Task: estimate the HSE06 on r2SCAN geometries result for interstitial In in amorphous Si4O5N2 (+3 charge state, Fermi level at the middle of the gap, averaged over supercells using the most stable site in each) (remark: not checked against measurements; a learned potential made the glass).
Answer: insertion energy relative to an isolated In atom 3.34 eV